Cl4 Si1 (I-43m, no. 217)
functional: r²SCAN+D3(BJ)
strong-absorption edge at α = 10 × 10⁴ cm⁻¹: 7.007 eV
spectral reflectance at 589 nm: 5.741 %
real part of the complex refractive index at 589 nm: 1.630
absorption index k at 589 nm: 0.000
real part of the complex refractive index at 193 nm: 1.963
absorption index k at 193 nm: 0.000

B1 N5 Sc3 Y1 (Imm2, no. 44)
functional: DFT (r2SCAN)
strong-absorption edge at α = 10 × 10⁴ cm⁻¹: 1.763 eV
spectral reflectance at 589 nm: 33.10 %
real part of the complex refractive index at 589 nm: 3.491
absorption index k at 589 nm: 0.839
real part of the complex refractive index at 193 nm: 2.386
absorption index k at 193 nm: 1.434

Ca3Sn2GeF18 (R32)
functional: DFT (r2SCAN)
strong-absorption edge at α = 10 × 10⁴ cm⁻¹: 7.332 eV
spectral reflectance at 589 nm: 3.056 %
real part of the complex refractive index at 589 nm: 1.424
absorption index k at 589 nm: 0.000
real part of the complex refractive index at 193 nm: 1.574
absorption index k at 193 nm: 0.000

Lu1 Mg2 O6 Sb1 (C2/m, no. 12)
functional: PBE0
strong-absorption edge at α = 10 × 10⁴ cm⁻¹: 6.542 eV
spectral reflectance at 589 nm: 8.112 %
real part of the complex refractive index at 589 nm: 1.796
absorption index k at 589 nm: 0.000
real part of the complex refractive index at 193 nm: 2.123
absorption index k at 193 nm: 0.138

Ca4 F4 S1 Te1 (Cmmm, no. 65)
functional: AM05
strong-absorption edge at α = 10 × 10⁴ cm⁻¹: 3.093 eV
spectral reflectance at 589 nm: 16.92 %
real part of the complex refractive index at 589 nm: 2.397
absorption index k at 589 nm: 0.000
real part of the complex refractive index at 193 nm: 1.500
absorption index k at 193 nm: 1.560

NaCuC2 (P4/mmm)
functional: r²SCAN0
strong-absorption edge at α = 10 × 10⁴ cm⁻¹: 3.775 eV
spectral reflectance at 589 nm: 11.44 %
real part of the complex refractive index at 589 nm: 2.022
absorption index k at 589 nm: 0.000
real part of the complex refractive index at 193 nm: 1.699
absorption index k at 193 nm: 0.880

Hf1 O6 Sr2 Ti1 (P4/mmm, no. 123), at a pressure of 2.5 GPa
functional: GW (G₀W₀@r²SCAN)
strong-absorption edge at α = 10 × 10⁴ cm⁻¹: 5.003 eV
spectral reflectance at 589 nm: 12.21 %
real part of the complex refractive index at 589 nm: 2.075
absorption index k at 589 nm: 0.000
real part of the complex refractive index at 193 nm: 1.914
absorption index k at 193 nm: 0.929

F2 H4 Ni1 O2 (C2/m, no. 12)
functional: hybrid DFT (HSE06)
strong-absorption edge at α = 10 × 10⁴ cm⁻¹: 8.255 eV
spectral reflectance at 589 nm: 3.926 %
real part of the complex refractive index at 589 nm: 1.494
absorption index k at 589 nm: 0.000
real part of the complex refractive index at 193 nm: 1.601
absorption index k at 193 nm: 0.000

Bi2 Cl1 La1 O4 (P4/mmm, no. 123)
functional: DFT (r2SCAN)
strong-absorption edge at α = 10 × 10⁴ cm⁻¹: 3.848 eV
spectral reflectance at 589 nm: 17.90 %
real part of the complex refractive index at 589 nm: 2.466
absorption index k at 589 nm: 0.026
real part of the complex refractive index at 193 nm: 2.550
absorption index k at 193 nm: 1.774

Ca1 Ge1 S2 (Fd-3m, no. 227)
functional: DFT (r2SCAN)
strong-absorption edge at α = 10 × 10⁴ cm⁻¹: 2.825 eV
spectral reflectance at 589 nm: 29.34 %
real part of the complex refractive index at 589 nm: 3.364
absorption index k at 589 nm: 0.000
real part of the complex refractive index at 193 nm: 1.103
absorption index k at 193 nm: 3.011

Ag4TeSeS6 (P1)
functional: DFT (r2SCAN)
strong-absorption edge at α = 10 × 10⁴ cm⁻¹: 1.976 eV
spectral reflectance at 589 nm: 32.90 %
real part of the complex refractive index at 589 nm: 3.546
absorption index k at 589 nm: 0.688
real part of the complex refractive index at 193 nm: 2.086
absorption index k at 193 nm: 1.361

Ag1 Ga1 O2 (Pna21, no. 33), -0.5% isotropic strain within the (100) plane
functional: DFT (r2SCAN)
strong-absorption edge at α = 10 × 10⁴ cm⁻¹: 3.297 eV
spectral reflectance at 589 nm: 13.00 %
real part of the complex refractive index at 589 nm: 2.090
absorption index k at 589 nm: 0.247
real part of the complex refractive index at 193 nm: 1.950
absorption index k at 193 nm: 0.692

As1 F3 (Ama2, no. 40)
functional: evGW@r²SCAN
strong-absorption edge at α = 10 × 10⁴ cm⁻¹: 10.60 eV
spectral reflectance at 589 nm: 3.103 %
real part of the complex refractive index at 589 nm: 1.428
absorption index k at 589 nm: 0.000
real part of the complex refractive index at 193 nm: 1.506
absorption index k at 193 nm: 0.000

Al2 S2 Se1 Te1 Zn1 (P1, no. 1)
functional: hybrid DFT (HSE06)
strong-absorption edge at α = 10 × 10⁴ cm⁻¹: 4.010 eV
spectral reflectance at 589 nm: 17.60 %
real part of the complex refractive index at 589 nm: 2.445
absorption index k at 589 nm: 0.000
real part of the complex refractive index at 193 nm: 2.756
absorption index k at 193 nm: 1.748

Cu2ZnSiS2Te2 (C2)
functional: HSE12s
strong-absorption edge at α = 10 × 10⁴ cm⁻¹: 2.781 eV
spectral reflectance at 589 nm: 26.45 %
real part of the complex refractive index at 589 nm: 3.113
absorption index k at 589 nm: 0.115
real part of the complex refractive index at 193 nm: 2.272
absorption index k at 193 nm: 1.943

Bi1 Cd2 O6 Sb1 (R-3, no. 148)
functional: hybrid DFT (HSE06)
strong-absorption edge at α = 10 × 10⁴ cm⁻¹: 3.908 eV
spectral reflectance at 589 nm: 14.13 %
real part of the complex refractive index at 589 nm: 2.205
absorption index k at 589 nm: 0.000
real part of the complex refractive index at 193 nm: 2.123
absorption index k at 193 nm: 1.005

O1 Zn1 (P3m1, no. 156), +2.4% isotropic strain within the (0001) plane
functional: DFT (r2SCAN)
strong-absorption edge at α = 10 × 10⁴ cm⁻¹: 3.049 eV
spectral reflectance at 589 nm: 12.65 %
real part of the complex refractive index at 589 nm: 2.046
absorption index k at 589 nm: 0.301
real part of the complex refractive index at 193 nm: 2.010
absorption index k at 193 nm: 0.458
expt.: unstrained O1 Zn1 (zincite, P63mc): refractive index = 2

Ge1 O8 Si1 Zr2 (I-4m2, no. 119)
functional: DFT (r2SCAN)
strong-absorption edge at α = 10 × 10⁴ cm⁻¹: 5.546 eV
spectral reflectance at 589 nm: 11.46 %
real part of the complex refractive index at 589 nm: 2.023
absorption index k at 589 nm: 0.000
real part of the complex refractive index at 193 nm: 2.644
absorption index k at 193 nm: 0.810

SrNb2Se6 (P-31m)
functional: hybrid DFT (HSE06)
strong-absorption edge at α = 10 × 10⁴ cm⁻¹: 1.450 eV
spectral reflectance at 589 nm: 35.00 %
real part of the complex refractive index at 589 nm: 3.087
absorption index k at 589 nm: 1.515
real part of the complex refractive index at 193 nm: 1.780
absorption index k at 193 nm: 1.565

In4AlP4Sb (Imm2)
functional: DFT-PBEsol
strong-absorption edge at α = 10 × 10⁴ cm⁻¹: 1.932 eV
spectral reflectance at 589 nm: 37.75 %
real part of the complex refractive index at 589 nm: 4.082
absorption index k at 589 nm: 0.637
real part of the complex refractive index at 193 nm: 1.031
absorption index k at 193 nm: 2.359

KNbO3 (Pm-3m), +3% uniaxial strain along [001]
functional: WC
strong-absorption edge at α = 10 × 10⁴ cm⁻¹: 2.339 eV
spectral reflectance at 589 nm: 26.90 %
real part of the complex refractive index at 589 nm: 3.154
absorption index k at 589 nm: 0.055
real part of the complex refractive index at 193 nm: 1.720
absorption index k at 193 nm: 0.550
expt.: unstrained KNbO3 (Amm2): refractive index = 2.23

La1 Mo1 N3 (Ama2, no. 40)
functional: DFT (r2SCAN)
strong-absorption edge at α = 10 × 10⁴ cm⁻¹: 2.295 eV
spectral reflectance at 589 nm: 30.04 %
real part of the complex refractive index at 589 nm: 3.413
absorption index k at 589 nm: 0.203
real part of the complex refractive index at 193 nm: 2.171
absorption index k at 193 nm: 1.560

Ba1 Li4 Sb2 (R-3m, no. 166), strained +6.75% in shear between [0001] and [11-20]
functional: DFT-PBEsol
strong-absorption edge at α = 10 × 10⁴ cm⁻¹: 1.476 eV
spectral reflectance at 589 nm: 38.87 %
real part of the complex refractive index at 589 nm: 3.752
absorption index k at 589 nm: 1.404
real part of the complex refractive index at 193 nm: 0.821
absorption index k at 193 nm: 1.795

Be7 Mg1 S5 Se3 (P3m1, no. 156)
functional: r²SCAN+rVV10
strong-absorption edge at α = 10 × 10⁴ cm⁻¹: 5.207 eV
spectral reflectance at 589 nm: 16.79 %
real part of the complex refractive index at 589 nm: 2.388
absorption index k at 589 nm: 0.000
real part of the complex refractive index at 193 nm: 3.898
absorption index k at 193 nm: 1.323

Cd1 Cl6 Sn1 (R-3, no. 148), using the CdRhCl6 cell parameters
functional: hybrid DFT (HSE06)
strong-absorption edge at α = 10 × 10⁴ cm⁻¹: 4.250 eV
spectral reflectance at 589 nm: 11.33 %
real part of the complex refractive index at 589 nm: 2.015
absorption index k at 589 nm: 0.000
real part of the complex refractive index at 193 nm: 2.316
absorption index k at 193 nm: 0.450

Zn8S5Se2Te (P3m1), +1.5% biaxial strain in the (0001) plane
functional: hybrid DFT (HSE06)
strong-absorption edge at α = 10 × 10⁴ cm⁻¹: 3.850 eV
spectral reflectance at 589 nm: 18.82 %
real part of the complex refractive index at 589 nm: 2.532
absorption index k at 589 nm: 0.011
real part of the complex refractive index at 193 nm: 3.045
absorption index k at 193 nm: 1.974

Mg2SnSiAs4 (I-4), +1% biaxial strain in the (100) plane
functional: DFT (r2SCAN)
strong-absorption edge at α = 10 × 10⁴ cm⁻¹: 2.143 eV
spectral reflectance at 589 nm: 36.84 %
real part of the complex refractive index at 589 nm: 4.049
absorption index k at 589 nm: 0.387
real part of the complex refractive index at 193 nm: 1.505
absorption index k at 193 nm: 2.332

Föppl-structure LiO, under uniaxial strain of -0.75% in the [1-100] direction
functional: DFT (r2SCAN)
strong-absorption edge at α = 10 × 10⁴ cm⁻¹: 4.876 eV
spectral reflectance at 589 nm: 7.903 %
real part of the complex refractive index at 589 nm: 1.782
absorption index k at 589 nm: 0.000
real part of the complex refractive index at 193 nm: 1.514
absorption index k at 193 nm: 0.177

H4MnO2F2 (C2/m)
functional: MS-PBEl
strong-absorption edge at α = 10 × 10⁴ cm⁻¹: 6.926 eV
spectral reflectance at 589 nm: 4.265 %
real part of the complex refractive index at 589 nm: 1.521
absorption index k at 589 nm: 0.000
real part of the complex refractive index at 193 nm: 1.712
absorption index k at 193 nm: 0.078

Mo1 Nb2 O8 (Cmm2, no. 35)
functional: hybrid DFT (HSE06)
strong-absorption edge at α = 10 × 10⁴ cm⁻¹: 3.766 eV
spectral reflectance at 589 nm: 16.88 %
real part of the complex refractive index at 589 nm: 2.395
absorption index k at 589 nm: 0.000
real part of the complex refractive index at 193 nm: 2.079
absorption index k at 193 nm: 1.537

LaHfSbO6 (P312)
functional: MS1
strong-absorption edge at α = 10 × 10⁴ cm⁻¹: 4.748 eV
spectral reflectance at 589 nm: 11.39 %
real part of the complex refractive index at 589 nm: 2.019
absorption index k at 589 nm: 0.000
real part of the complex refractive index at 193 nm: 2.431
absorption index k at 193 nm: 0.447

Mg1 O4 Sr1 (C2, no. 5), (100)-plane biaxial strain: +1.5%, cell clamped out of plane
functional: DFT-PBEsol
strong-absorption edge at α = 10 × 10⁴ cm⁻¹: 3.429 eV
spectral reflectance at 589 nm: 10.77 %
real part of the complex refractive index at 589 nm: 1.977
absorption index k at 589 nm: 0.000
real part of the complex refractive index at 193 nm: 2.262
absorption index k at 193 nm: 0.225